DFT results

revPBE predicts that ordered In0.2Al0.8Sb in R3m has an electron effective mass of 0.07 electron masses.